DFT results

| Formula | Space group | System | Theory | Remark | Result |
|---|---|---|---|---|---|
| Sc3Hf2ZrN6 | C2/m | neutral N vacancy (site 2 of 2), 36-atom cell | r2SCAN | - | average displacement of first-nearest-neighbor atoms away from the defect site 0.073 Å; greatest distance moved by any host atom 0.100 Å |
| Sc2In3GaN6 | C2/m | neutral Ga-on-Sc antisite, 36-atom cell | r2SCAN | - | average displacement of first-nearest-neighbor atoms away from the defect site -0.059 Å |
| AlSeO4F | No. 2 | neutral aluminum vacancy (VAl) (site 1 of 2), cell size N_atoms = 28 | r2SCAN | - | average displacement of first-nearest-neighbor atoms away from the defect site -0.047 Å; greatest distance moved by any host atom 0.360 Å |
| YMnAlS4 | No. 74 | neutral antisite yttrium on the manganese sublattice, 28 atoms/cell | PBEsol | not the ground state | average displacement of first-nearest-neighbor atoms away from the defect site 0.117 Å; greatest distance moved by any host atom 0.138 Å |
| BaSrFe2O6 | No. 123 | neutral barium vacancy (VBa), cell size N_atoms = 40 | r2SCAN | - | average displacement of first-nearest-neighbor atoms away from the defect site 0.026 Å; greatest distance moved by any host atom 0.062 Å |
| IrPt7 | No. 225 | neutral iridium vacancy (VIr), cell size N_atoms = 32 | r2SCAN | - | average displacement of first-nearest-neighbor atoms away from the defect site -0.025 Å; greatest distance moved by any host atom 0.025 Å |
| CrTi2ZrN4 | No. 139 | neutral titanium vacancy (VTi), cell size N_atoms = 32 | r2SCAN | - | average displacement of first-nearest-neighbor atoms away from the defect site 0.126 Å; greatest distance moved by any host atom 0.194 Å |
| Mn2Fe3Ni5 | No. 10 | neutral manganese vacancy (VMn), cell size N_atoms = 30 | PBEsol | doubtful | average displacement of first-nearest-neighbor atoms away from the defect site -0.024 Å; greatest distance moved by any host atom 0.154 Å |
| TaVSi | P-62m | neutral V-on-Si antisite (9-fold site), 27-atom cell | r2SCAN | doubtful | average displacement of first-nearest-neighbor atoms away from the defect site 0.035 Å; greatest distance moved by any host atom 0.256 Å |
| Zn7S4Te3 | No. 160 | neutral zinc vacancy (VZn) (site 3 of 7), cell size N_atoms = 42 | r2SCAN | - | average displacement of first-nearest-neighbor atoms away from the defect site 0.099 Å; greatest distance moved by any host atom 0.164 Å |
| Sc4CdZnO8 | No. 216 | neutral antisite cadmium on the scandium sublattice (CdSc), cell size N_atoms = 28 | r2SCAN | - | average displacement of first-nearest-neighbor atoms away from the defect site 0.120 Å; greatest distance moved by any host atom 0.134 Å |
| YSc6InN8 | No. 160 | neutral nitrogen vacancy (VN) (site 6 of 8), cell size N_atoms = 48 | r2SCAN | - | average displacement of first-nearest-neighbor atoms away from the defect site 0.057 Å; greatest distance moved by any host atom 0.129 Å |
| IrAg2Zn5 | No. 12 | neutral iridium vacancy (VIr), cell size N_atoms = 32 | r2SCAN | - | average displacement of first-nearest-neighbor atoms away from the defect site -0.018 Å; greatest distance moved by any host atom 0.141 Å |
| ScTaCr4 | No. 216 | neutral chromium vacancy (VCr), cell size N_atoms = 24 | r2SCAN | - | average displacement of first-nearest-neighbor atoms away from the defect site -0.051 Å; greatest distance moved by any host atom 0.101 Å |
| Sr3LaPt8 | Cm | neutral Sr vacancy (next to 3 La, 12 Pt and 1 Sr), 36-atom cell | r2SCAN | - | average displacement of first-nearest-neighbor atoms away from the defect site -0.074 Å; greatest distance moved by any host atom 0.493 Å |
| CaScPt2Al | No. 119 | neutral antisite aluminum on the calcium sublattice (AlCa), cell size N_atoms = 25 | r2SCAN | - | average displacement of first-nearest-neighbor atoms away from the defect site -0.012 Å; greatest distance moved by any host atom 0.188 Å |